bare Cu(111), tetrakis(tert-butoxo)hafnium adsorbed on a full inhibitor layer of ethanol (bound by EtOH → C2H5O* + ½ H2; 4.7 per nm²), less one molecule per cell,, 1.48 nm² cell, gas at 10 Pa | transition-state theory on r2SCAN+rVV10 (remark: not checked against measurements; with estimated vibrations) | log10 θ_mol,eq (fractional, non-reactive) at 250 °C -8.5
SiIOC(CH3)(CHC(CH3)(O))* → SiOC(CH3)(CHC(CH3)(O))* + I* on the Si-terminated PtSi(011) surface (b < a < c) | harmonic transition-state theory on optB88-vdW//rev-vdW-DF2 (remark: the same calculation in rev-vdW-DF2 missed its lab check on barriers) | log10 k_fwd (s⁻¹) at 200 °C 9.3 | log10 k_fwd (s⁻¹) at 300 °C 9.8 | log10 k_fwd (s⁻¹) at 400 °C 10.2 | base-10 logarithm of the per-site reverse rate constant in s⁻¹ at 300 °C and unit coverages 9.5
cubic boron nitride (BN) (space group F-43m), Li in an interstitial site at the intrinsic (111) stacking fault, charge +1 | r²SCAN | QTAIM charge of Li at the energetically most favorable site in the fault 0.83 e | d_min(Li–X) at the minimum-energy site in the fault, X = any neighbouring atom 1.712 Å | Bader charge of Li far from the fault 0.81 e | nearest-neighbor distance of Li far from the fault 1.617 Å
amorphous In-Ga-Zn oxide (In:Ga:Zn = 5:1:6), O atom (of a hydroxyl; neighbours Zn at 1.98 Å (which has 3 O), In at 2.21 Å (6 O), In at 2.23 Å (6 O); H at 1.015 Å; 1.01 Å from the defect) at an O vacancy holding two H (charge +2; as one H on metal and a hydroxyl; the missing O was bonded to 1 In, 1 Ga and 1 Zn; nearest metals Zn at 1.7 Å, Ga at 2.0 Å, In at 2.8 Å, Zn at 3.3 Å and Zn at 3.3 Å) | HSE06 on r2SCAN geometries (remark: such values missed their lab check; a learned potential made the glass) | C_Q (e²qQ/h) of ¹⁷O -3.72 MHz | electric field gradient asymmetry parameter 0.46